monoclinic HfO2 (P21/c), F on O's site, threefold O site, charge +1 by HSE06 => distance between F and its nearest O neighbour 2.47 Å, bond-stretching force constant k between F and its nearest O neighbor 4.0 eV/Å², interatomic distance r_F–O (2nd nearest O) 2.52 Å, radial F–O force constant k$_{r}$ (2nd closest neighbouring O atom) 3.7 eV/Å²